DFT results

DFT (PBEsol) gives Cd substituting for Sb (5-fold site) in La2PtNi4Sb3 (C222) (1 in 9) a density of states N(E) averaged over approximately EF ± 0.4 eV of 0.715 states/eV per atom.

HSE03 predicts that CuMoO4 (Cmcm) has a highest spin moment of any atom of 0.764 Bohr magnetons.

DFT (PBEsol) predicts that a neutral Ir vacancy defect in BaPtIrGe2 (I-4m2) (vs. pure elements, 25 atoms/cell) has a defect formation enthalpy ΔHf of 0.89 eV.

DFT (PBEsol) predicts that Mn2CuAs2O8(001) surface (P-1) (thickness t = 12.3 Å) has a highest spin moment of any atom of 3.941 Bohr magnetons.